Calculated properties

B2GP-PLYP-D3(BJ)//ωB97X-D3(BJ) run on gas-phase ion-pair formation e⁻ + MeN=CH2 → CH3NCH⁺ + H⁻ + e⁻, parent molecule: N-methylmethanimine (remark: not checked against measurements) finished: thermochemical reaction threshold ΔE(0 K) = 9.70 eV